DFT results

When Tc$_{3}$Se$_{4}$Cl (space group P$\bar{1}$) is calculated with r2SCAN+SOC, the spin splitting ΔE$_{VB}$ is 0.00 meV, the VB spin-splitting coefficient α is 0.00 eV Å, the conduction band spin-splitting energy is 0.00 meV and the k-linear conduction-band spin-splitting coefficient is 0.00 eV Å.
We ran r²SCAN on Y$_{16}$Mg$_{3}$Ni$_{4}$Al (space group R3m) and found that its net magnetic moment μ is 0.06 μB per atom.